Calculated properties

## theta-Al2O3, nitrogen substituting for oxygen complexed with an aluminum monovacancy, charge -1, spin 1/2, on the Al site with 4 O at a mean 1.77 Å and the O site with 3 Al at a mean 1.79 Å, about C1 symmetry, nucleus: Al with 5 O at 1.79 to 2.06 Å, part of the defect, 4.82 Å from the atom with the most spin
PBEsol on HSE06 geometries results
remark: this charge is never the stable one; the isotropic part lacks core polarization
isotropic hyperfine parameter a for ²⁷Al: 0.02 MHz
axial part b of the aluminum-27 hyperfine interaction (A∥ = A_iso + 2b): 0.14 MHz

## wurtzite AlN (space group P63mc), B on Al's site next to a vacancy of N, charge +2, spin 1/2, about Cs symmetry, nucleus: Al with 3 N at 1.84 to 1.85 Å, with the most spin, mean of 2 alike
PBEsol on HSE06 geometries results
remark: the isotropic part lacks core polarization
isotropic hyperfine parameter a for ²⁷Al: 108 MHz
axial part b of the aluminum-27 hyperfine interaction (A∥ = A_iso + 2b): 15.8 MHz